At the HSE level, the FrLuSe2(11-20) surface [No. 166] (4.1 Å thick) shows a mean distance to the nearest neighbour of 2.967 Å, a distance between the film's outermost nuclei of 2.989 Å and a shortest distance between two atoms of 2.690 Å. According to GGA-PBEsol, the FeNiPd(100) surface [No. 107] (6.5 Å thick) has a mean distance to the nearest neighbour of 2.429 Å, a distance between the film's outermost nuclei of 5.263 Å and a shortest distance between two atoms of 2.333 Å. At the HSE level, the (11-20) surface of RaCa2Sb2 [P-3m1] (10.3 Å film) shows a mean distance to the nearest neighbour of 3.199 Å, a distance between the film's outermost nuclei of 7.744 Å and a shortest distance between two atoms of 3.086 Å. At the r²SCAN level, the Cu2RhSe4(001) surface [No. 10] (5.7 Å thick) shows a mean distance to the nearest neighbour of 2.307 Å, a distance between the film's outermost nuclei of 3.384 Å and a shortest distance between two atoms of 2.281 Å.